Task: estimate the HSE06 result for orthorhombic Zr$_{3}$As$_{2}$(001) [#62] (10.1 Å thick).
Answer: calculated band gap 0.0 eV

Task: estimate the r2SCAN result for K2Cd2SSe2 [C2/m].
Answer: shear modulus (Hill average) 9.06 GPa, Young's modulus (Hill average) 23.90 GPa, Poisson's ratio (Hill average) 0.319, longitudinal speed of sound in a polycrystal 2.951 km/s, transverse speed of sound in a polycrystal 1.520 km/s and elastic Debye temperature 163.4 K

Q: What does PBEsol give for rhombohedral MnFe$_{3}$Ni(11$\bar{2}$0) [#160] (7.3 Å thick) (remark: doubtful)?
A: The surface energy is 3.1 J/m².

Q: What does OFR2 give for orthorhombic Mg$_{2}$CuNiGe$_{2}$ [#72]?
A: The density of states within about 0.4 eV of the Fermi level is 0.449 states/eV per atom.